DFT results

MgCdIr2Rh2Al2 in P-4m2, No. 115 / GGA-PBEsol / mixing enthalpy with respect to F-43m MgIrRhAl and F-43m CdIrRhAl 0.500 meV atom⁻¹